Calculated properties

Formula  System  Method  Remark  Result
amorphous mixed oxide of indium, gallium and zinc in the atomic proportions 5:1:3  random O atom, undefected  LAK with a full core hole on r2SCAN geometries  such values missed their lab check; a learned potential made the glass  onset energy of oxygen K-shell absorption (0.25 Mb crossing, 1 eV spectral broadening, calibrated with the measured ZnO peak, average of the 3 atoms with bonds to 2 In and 1 Zn) 531.16 eV; onset energy of oxygen K-shell absorption (0.25 Mb crossing, 1 eV spectral broadening, calibrated with the measured ZnO peak, average of the 7 atoms with bonds to 2 In and 2 Zn) 531.78 eV; arithmetic mean of the oxygen K-edge onsets of the 4 sites whose bonding environment is 3 In (defined at 0.25 Mb, 1 eV spectral broadening, energy axis calibrated with the measured ZnO peak) 531.24 eV; onset energy of oxygen K-shell absorption (0.25 Mb crossing, 1 eV spectral broadening, calibrated with the measured ZnO peak, average of the 5 atoms with bonds to 3 In and 1 Zn) 531.57 eV; centroid of the O K-edge X-ray absorption spectrum between 528 and 548 eV, broadened by 1 eV, aligned to the experimental peak of ZnO and averaged over 32 sites 538.36 eV; minimum over 32 sites of the intensity-weighted mean energy of the O K-edge absorption in the 528–548 eV range, with 1 eV broadening and calibration to the measured ZnO peak 537.92 eV
amorphous InGaZnO4 generated with a cooling rate of 3 K/ps  O atom (neighbours In at 2.05 Å (which has 6 O), In at 2.06 Å (6 O), In at 2.34 Å (6 O)), pristine structure from quench run 4, 1 eV line broadening, absolute energy scale set by the measured peak of ZnO  r2SCAN with a full core hole  such values missed their lab check; a learned potential made the glass  leading-edge position of the O K-edge XAS at σ_abs = 0.25 Mb 531.23 eV; centroid energy of the O K-edge absorption spectrum between 528 and 548 eV 538.10 eV; energy of the 1st of 3 peaks in the oxygen K-edge X-ray absorption spectrum 532.8 eV; hν at the 2nd of 3 O K-edge absorption maxima 536.5 eV; O K-edge XANES peak position (peak 3 of 3) 541.8 eV